First-principles data

gaseous BMe2(NSi2H6)⁺, doublet, cation of: (disilylamino)dimethylborane
functional: ωB97X-D3(BJ)
Hirshfeld partial charge on boron: 0.25 e
Hirshfeld partial charge on each Me ligand: 0.08 e
Hirshfeld charge on the disilylamido ligand: 0.60 e
Hirshfeld atomic spin population of boron: 0.04
unpaired spin population on each methyl ligand from Hirshfeld analysis: 0.08
Hirshfeld spin population on the disilylamido ligand: 0.80

gaseous BMe2F, name: fluorodimethylborane
functional: ωB97X-D3(BJ)
Hirshfeld partial charge on boron: 0.26 e
Hirshfeld partial charge on each Me ligand: -0.05 e
Hirshfeld partial charge on fluorine: -0.15 e

gaseous BCl(OEt)⁺, singlet, cation of: chloro(ethoxo)boron
functional: ωB97X-D3(BJ)
Hirshfeld partial charge on boron: 0.49 e
Hirshfeld partial charge on chlorine: 0.20 e
Hirshfeld partial charge of the ethoxo group: 0.30 e

gaseous BClBr, name: bromochloroboron
functional: ωB97X-D3(BJ)
Hirshfeld partial charge on boron: 0.06 e
Hirshfeld partial charge on chlorine: -0.04 e
Hirshfeld partial charge on bromine: -0.03 e
Hirshfeld atomic spin population of boron: 0.73
Hirshfeld atomic spin population of chlorine: 0.13
Hirshfeld atomic spin population of bromine: 0.14

gaseous BCl(NMe2)⁺, singlet, cation of: chloro(dimethylamido)boron
functional: ωB97X-D3(BJ)
Hirshfeld partial charge on boron: 0.42 e
Hirshfeld partial charge on chlorine: 0.20 e
net Hirshfeld charge on the dimethylamide ligand: 0.38 e

gaseous BCl2⁻, singlet, anion of: boron dichloride
functional: ωB97X-D3(BJ)
Hirshfeld partial charge on boron: -0.36 e
Hirshfeld net atomic charge on each chlorine: -0.32 e

gaseous B(iPr)Cl2, name: dichloro(isopropyl)borane
functional: ωB97X-D3(BJ)
Hirshfeld partial charge on boron: 0.17 e
iPr group charge (Hirshfeld): -0.03 e
Hirshfeld net atomic charge on each chlorine: -0.08 e

gaseous BH3(PMe3)⁺, doublet, cation of: trihydrido(trimethylphosphine)boron
functional: ωB97X-D3(BJ)
Hirshfeld partial charge on boron: 0.04 e
min. Hirshfeld charge, single terminal H on central B: -0.02 e
most positive Hirshfeld partial charge on a single terminal H at the B centre: 0.11 e
Hirshfeld charge on the trimethylphosphine ligand: 0.77 e
Hirshfeld atomic spin population of boron: 0.50
minimum Hirshfeld spin population on a terminal H atom bonded to the central B: 0.02

gaseous BMeF2⁺, doublet, cation of: difluoro(methyl)borane
functional: ωB97X-D3(BJ)
remark: a structure keeps a stray imaginary mode
Hirshfeld partial charge on boron: 0.56 e
charge on the methyl ligand from Hirshfeld population analysis: 0.46 e
Hirshfeld net atomic charge on each fluorine: -0.01 e
Hirshfeld atomic spin population of boron: 0.21
spin population on the CH₃ ligand from Hirshfeld analysis: 0.63
lowest spin population on an individual fluorine atom from Hirshfeld analysis: 0.07

gaseous BFBr, name: bromofluoroboron
functional: ωB97X-D3(BJ)
Hirshfeld partial charge on boron: 0.16 e
Hirshfeld partial charge on fluorine: -0.12 e
Hirshfeld partial charge on bromine: -0.04 e
Hirshfeld atomic spin population of boron: 0.75
Hirshfeld atomic spin population of fluorine: 0.08
Hirshfeld atomic spin population of bromine: 0.17

gaseous BCl2(AsH3), name: (arsine)dichloroboron
functional: ωB97X-D3(BJ)
Hirshfeld partial charge on boron: -0.06 e
Hirshfeld net atomic charge on each chlorine: -0.14 e
Hirshfeld charge on the arsine ligand: 0.33 e
Hirshfeld atomic spin population of boron: 0.48
per-atom Cl Hirshfeld spin population: 0.11
Hirshfeld spin population on the arsine ligand: 0.30

gaseous BH2(NEtMe), name: (ethylmethylamino)borane
functional: ωB97X-D3(BJ)
Hirshfeld partial charge on boron: 0.10 e
Hirshfeld net atomic charge of each hydrogen atom bonded only to the central boron atom: -0.07 e
sum of Hirshfeld atomic charges over the ethylmethylamido ligand: 0.05 e